DFT results

Task: estimate the r²SCAN+U result for Cs2TiCl4 (C2/c).
Answer: bulk elastic modulus 15 GPa

Q: What does DFT-r2SCAN give for rhombohedral intermetallic ZrAl₁₂ (#148)?
A: The bulk elastic modulus is 94 GPa.

Q: What does r²SCAN+rVV10 give for monoclinic copper zinc aluminum phosphide CuZn₂AlP₈ (#14)?
A: The bulk elastic modulus is 84 GPa.

Task: estimate the DFT-r2SCAN result for triclinic NaGeS₂ (#2).
Answer: bulk elastic modulus 19 GPa

Q: What does r²SCAN+rVV10 give for orthorhombic intermetallic Cs₂PdAu₂ (#71)?
A: The bulk elastic modulus is 40 GPa.

Q: What does DFT-r2SCAN give for orthorhombic sodium zinc sulfide Na₄Zn₃S₅ (#62)?
A: The bulk elastic modulus is 46 GPa.

Task: estimate the DFT-r2SCAN result for cubic intermetallic Sc₄MgCu₃ (#229).
Answer: bulk elastic modulus 81 GPa

Task: estimate the DFT-r2SCAN result for trigonal intermetallic Ti₄Fe₆CoAl (#164).
Answer: bulk elastic modulus 138 GPa

Q: What does DFT-r2SCAN give for cubic intermetallic MgNi₂Ga (#225)?
A: The bulk elastic modulus is 138 GPa.

Task: estimate the DFT-r2SCAN result for orthorhombic zinc hafnium titanium oxide ZnHfTiO₅ (#51).
Answer: bulk elastic modulus 176 GPa

Task: estimate the DFT-r2SCAN result for triclinic zinc scandium niobium oxide ZnSc₅Nb₆O₂₄ (#1).
Answer: bulk elastic modulus 172 GPa

Task: estimate the DFT-r2SCAN result for Zr4Fe6RuAl (P-3m1).
Answer: bulk elastic modulus 137 GPa

Q: What does r²SCAN+rVV10 give for monoclinic Ba₇Hf₄O₁₃(O₂)₂ (#14)?
A: The bulk elastic modulus is 124 GPa.

Q: What does DFT-r2SCAN give for orthorhombic palladium tin antimonide Pd₄SnSb₃ (#44)?
A: The bulk elastic modulus is 117 GPa.

Task: estimate the r²SCAN+D4 result for Lu4Hf3S12 (C2/m).
Answer: bulk elastic modulus 35 GPa

Q: What does r²SCAN+rVV10 give for orthorhombic C₃S₂ (carbon subsulfide) (#64)?
A: The bulk elastic modulus is 8 GPa.